Task: estimate the HSE06 result for (HF)(NF3) in No. 4.
Answer: calculated least direct gap 9.04 eV

Task: estimate the anisotropic Eliashberg theory in r2SCAN result for Ti4ON3 in No. 166.
Answer: superconducting temperature by anisotropic Eliashberg theory in r2SCAN 15.4 K

Q: What does Boltzmann equation in PET-MAD, on a structure that the potential relaxed and DFT didn't give for KAlGe in No. 187 (temperature: 300, grain: 50)?
A: The share of the lattice thermal conductivity that is tunnelling between modes at 300 K by the Boltzmann equation in a learned potential is 0.0 %, the share of the heat-carrying phonons' scattering that is by four-phonon collisions at 300 K by the Boltzmann equation in a learned potential is 16 %, the free path beyond which half of the heat is carried at 300 K by the Boltzmann equation in a learned potential is 37.9 nm and the mean lattice thermal conductivity in grains of 50 nm at 300 K by the Boltzmann equation in a learned potential is 3.53 W/(m K).

Task: estimate the scattering in proportion to the density of states in r2SCAN with spin-orbit coupling result for Sr2CaMgSn2 in No. 115 (temperature: 600, doping: 20).
Answer: Seebeck coefficient with 10²⁰ electrons per cm³ at 600 K, with scattering in proportion to the density of states -174 μV/K and Seebeck coefficient with 10²⁰ holes per cm³ at 600 K, with scattering in proportion to the density of states 84 μV/K

Q: What does Boltzmann equation in PET-MAD, on a structure that the potential relaxed and DFT didn't give for PtSnSb in P21/c (temperature: 300)?
A: The share of the lattice thermal conductivity that is tunnelling between modes at 300 K by the Boltzmann equation in a learned potential is 2 %, the share of the heat-carrying phonons' scattering that is by four-phonon collisions at 300 K by the Boltzmann equation in a learned potential is 5 % and the free path beyond which half of the heat is carried at 300 K by the Boltzmann equation in a learned potential is 56.2 nm.

Task: estimate the HSE06 result for LiBeSb in F-43m.
Answer: calculated band gap 1.5 eV

Q: What does r2SCAN+rVV10 give for Cd7In2Te10 in No. 5?
A: The calculated band gap is 1.2 eV.

Q: What does LDA, of the electrons alone, at long wavelengths give for TlCa2SbTe4 in No. 65?
A: The refractive index is 4.823 and the birefringence is 0.444.

Q: What does r2SCAN+rVV10 give for silicon dioxide in No. 31?
A: The formation energy is -3.0 eV per atom.
When SiO2 (low-temperature quartz, P3121) is measured, the formation enthalpy is -911.5 kJ/mol (298 K).

Task: estimate the r²SCAN result for SrPb(CO3)2 in No. 8.
Answer: magnetic moment 0.0 μB per atom

Q: What does r²SCAN give for KI2O5F in Pc?
A: The electronic permittivity by r2SCAN is 3.23.

Task: estimate the r²SCAN result for cubic potassium niobium oxide.
Answer: hole mass in the heaviest direction 1.98 mₑ, holes' distance to the next band at their edge 0.00 eV, electrons' least distance to the next band, among the states near their edge 0.00 eV, holes' least distance to the next band, among the states near their edge 0.00 eV and complexity factor of the electrons 9.0

Q: What does r²SCAN give for Pd5InGe in I4mm?
A: The formation energy is -0.5 eV per atom.

Q: What does r2SCAN+rVV10 give for Cd2ZnTeO6 in No. 146?
A: The density is 6.99 g/cm³, the energy above competing phases is 22 meV/atom and the cohesive energy is 3.80 eV/atom.

Task: estimate the r²SCAN result for BeHfF6 in Cmcm.
Answer: volume 14 Å³ per atom

Q: What does r²SCAN give for Rb2ZrV2O8 in No. 147?
A: The density-of-states mass of the electrons is 4.19 mₑ, the electron mass in the lightest direction is 1.41 mₑ, the electron mass in the heaviest direction is 38.79 mₑ, the electrons' distance to the next band at their edge is 0.00 eV, the density-of-states mass of the holes is 20.19 mₑ and the hole mass in the lightest direction is 14.09 mₑ.

Q: What does r²SCAN give for LuPd2CdSb2 in No. 115?
A: The volume is 22 Å³ per atom.

Q: What does Boltzmann equation in PET-MAD, on a structure that the potential relaxed and DFT didn't give for diindium triselenide in No. 157 (temperature: 300)?
A: The share of the lattice thermal conductivity that is tunnelling between modes at 300 K by the Boltzmann equation in a learned potential is 10 %, the share of the heat-carrying phonons' scattering that is by four-phonon collisions at 300 K by the Boltzmann equation in a learned potential is 22 % and the free path beyond which half of the heat is carried at 300 K by the Boltzmann equation in a learned potential is 27.7 nm.

Q: What does linear response in PBEsol give for AuSnAs in No. 198?
A: The electron-phonon coupling λ is 0.33.

Q: What does r²SCAN give for ThAsF in No. 129?
A: The energy above competing phases is 110 meV/atom and the states at Fermi level is 0.06 per eV per atom.

Q: What does PBEsol, harmonic give for NaAlSeS in No. 46 (element: Na)?
A: The root-mean-square displacement of Na along one axis at 298 K by PBEsol is 0.204 Å.

Q: What does r2SCAN+rVV10, for the best-conducting or the mean polarisation give for Li2MgBi in Fm-3m?
A: The photon energy at which transitions between bands give an ε2 of 1 for the best-conducting or the mean polarisation is 1.31 eV and the energy of the lowest plasmon for the best-conducting or the mean polarisation is 1.38 eV.

Task: estimate the r²SCAN result for Hf2CH2 in P-3m1.
Answer: magnetic moment 0.0 μB per atom

Task: estimate the r²SCAN result for calcium sulphate in No. 63.
Answer: density 2.73 g/cm³, energy above competing phases 40 meV/atom and cohesive energy 5.09 eV/atom
In the lab, CaSO4 (Cmcm) shows a density of 2.96 g/cm³ (CaSO4 II (anhydrite)) and a cohesive energy of 2887.8 kJ/mol (298 K, enthalpy of atomisation at 298.15 K).